r²SCAN on HSE06 geometries gives W at an interstitial site (Wᵢ) in 4H-silicon carbide (4H polytype, charge +1, spin 1/2, about C3v symmetry, nucleus: Si with 4 C at 1.83 to 1.88 Å, 3.99 Å from the atom with the most spin, mean of 3 alike) (remark: the isotropic part lacks core polarization) an isotropic HFCC of ²⁹Si of 3.11 MHz and a silicon-29 dipolar hyperfine coupling constant (A∥ − A_iso)/2 of -0.49 MHz.

DD-PBE0 on HSE06 geometries gives Re at an interstitial site (Reᵢ) in diamond cubic silicon in Fd3̄m, No. 227 (charge 0, spin 1/2, about D2 symmetry, nucleus: Si with 4 Si at 2.35 to 2.39 Å and 1 Re at 2.72 Å, 2.72 Å from the atom with the most spin, mean of 2 alike, the higher in isotropic coupling's size of 2 such) (remark: sensitive to the k-mesh; rough, as it's sensitive to the k-mesh; the isotropic part lacks core polarization) an isotropic HFCC of ²⁹Si of 14.0 MHz and a silicon-29 dipolar hyperfine coupling constant (A∥ − A_iso)/2 of -0.49 MHz.

HSE predicts that As on Si's site next to C on Si's site in alpha-quartz SiO2 in P3221 (charge 0, spin 1/2, about C1 symmetry, nucleus: Si with 4 O at 1.61 to 1.62 Å, 3.18 Å from the atom with the most spin) (remark: this charge is never the stable one; the isotropic part lacks core polarization) has an isotropic HFCC of ²⁹Si of -3.22 MHz and a silicon-29 dipolar hyperfine coupling constant (A∥ − A_iso)/2 of -1.95 MHz.

DD-PBE0 on HSE06 geometries predicts that a pair made of a Ti dopant on a Si site and a vacant N site (Ti_Si–Va_N) in β-silicon nitride in P6₃/m, No. 176 (charge -2, spin 1/2, on the N site with 3 Si at a mean 1.74 Å, about Cs symmetry, nucleus: Si with 4 N at 1.67 to 1.76 Å, 3.2 Å from the atom with the most spin, mean of 2 alike) (remark: the isotropic part lacks core polarization) has an isotropic HFCC of ²⁹Si of -7.35 MHz and a silicon-29 dipolar hyperfine coupling constant (A∥ − A_iso)/2 of -0.55 MHz.